Calculated properties

At the PBEsol+U level, cubic UNaK2Cl6 (#225) shows a magnetic moment of 0.30 μ_B/atom.
At the optPBE-vdW level, a film with its surfaces parallel to the (100) planes of Ni5Pt4 (approx. thickness: 8 Å, orientation: {110} (parent cubic basis), substitution: Cu for outermost Ni) shows a magnetic moment of 0.22 μ_B/atom.
According to DFT-PBEsol, a film with its surfaces parallel to the (100) planes of Ni3Rh (t_film ≈ 8 Å, surface ∥ parent {0001}_hex) has a magnetic moment of 0.77 μ_B/atom.
According to DFT (r2SCAN), the hexagonal Mn3Hf2Ge (10-10) surface (#194) (slab thickness = 4.3 Å) (remark: doubtful: the cell isn't fully relaxed) has a magnetic moment of 1.52 μ_B/atom.
At the hybrid DFT (HSE06) level, a 2D sheet of monoclinic CrNbS5 (#11) (number of layers: 1) shows a magnetic moment of 0.40 μ_B/atom.
At the DFT-PBEsol level, the rhombohedral CuRhIrBa (11-20) surface (#160) (slab thickness = 4.3 Å) shows a magnetic moment of 0.30 μ_B/atom.
At the DFT-PBEsol level, the tetragonal Mn5Nb4Zr (101) surface (#123) (slab thickness = 6.0 Å) shows a magnetic moment of 0.74 μ_B/atom.
According to hybrid DFT (HSE06), a film with its surfaces parallel to the (001) planes of iron(II) fluoride (~10 Å thick) (remark: not the ground state) has a magnetic moment of 1.33 μ_B/atom.
At the HISS level, a film with its surfaces parallel to the (110) planes of MnSc2Mg2S6 (film thickness ~10 Å, plane indexed on the ordered lattice, O replacing the outermost S atoms) shows a magnetic moment of 0.45 μ_B/atom.
At the r2SCAN+rVV10 level, the orthorhombic CrCaO3 (001) surface (#62) (slab thickness = 10.5 Å) (remark: not the ground state) shows a magnetic moment of 0.40 μ_B/atom.
According to HISS, a film with its surfaces parallel to the (100) planes of dicobalt germanide (~7 Å thick) has a magnetic moment of 1.02 μ_B/atom.
At the r2SCAN+D3(BJ) level, the monoclinic VLiSi2O6 (001) surface (#15) (slab thickness = 9.9 Å) shows a magnetic moment of 0.20 μ_B/atom.
According to hybrid DFT (HSE06), the (100) surface of YMnNiGe2 (I-4m2) (8.0 Å film) has a magnetic moment of 0.85 μ_B/atom.
According to HISS, the (110) surface of Co5Si (P4/mmm) (3.6 Å film) (remark: doubtful: the cells may be in different spin or electronic states, so their differences needn't come from the stated change) has a magnetic moment of 1.56 μ_B/atom.
At the DFT (r2SCAN) level, the tetragonal NiCs2Cl5 (100) surface (#107) (slab thickness = 18.0 Å) shows a magnetic moment of 0.12 μ_B/atom.
At the DFT-PBEsol level, orthorhombic Pt6Pd2Ru (#71) (remark: doubtful) shows a magnetic moment of 0.20 μ_B/atom.